Calculated properties

Calculations on Tl₆NI₃ (space group Fm3̄m) with GGA-PBEsol yield a formation energy of 0.0 eV atom⁻¹.
Calculations on In₂AlN₂Sb (space group P3m1) with PET-OMat-S (machine-learned potential) yield a formation energy of -0.3 eV atom⁻¹.
Calculations on LiSbS2 (space group P-3m1) with PET-MAD-S 1.6+D3(BJ) (machine-learned potential) yield a formation energy of -0.8 eV atom⁻¹.
With GGA-PBE, we obtain for hexagonal DyH3O3 (space group P63/m) a formation energy of -1.9 eV atom⁻¹.
Calculations on TaPtAs2Br2 (space group Pm) with MS2 (remark: doubtful: it includes the strain energy of another functional's geometry) yield a formation energy of -0.3 eV atom⁻¹.
With LDA, we obtain for TaTi₂ReS₈ (space group P2/m) (remark: doubtful: it includes the strain energy of another functional's geometry) a formation energy of -1.1 eV atom⁻¹.
Calculations on SrAg₂BiP (space group I4mm) with GGA-PBEsol yield a formation energy of -0.4 eV atom⁻¹.
With PET-OMat-S (machine-learned potential), we obtain for PdMg₃ (space group Pm3̄m) a formation energy of -0.4 eV atom⁻¹.
With RPBE, we obtain for TlLiTi₄O₈ (space group F4̄3m) (remark: doubtful: it includes the strain energy of another functional's geometry) a formation energy of -2.4 eV atom⁻¹.
With PBE+U, we obtain for Eu2FeB4 (space group Ibam) a formation energy of 0.4 eV atom⁻¹.
With GGA-PBEsol, we obtain for ZrTa₂NbN₄ (space group Cmmm) (remark: doubtful: it includes the strain energy of another functional's geometry) a formation energy of -1.3 eV atom⁻¹.
Calculations on RbAgAu₆S₄ (space group Cm) with PBEsol+D3(BJ) (remark: doubtful: it includes the strain energy of another functional's geometry) yield a formation energy of 0.1 eV atom⁻¹.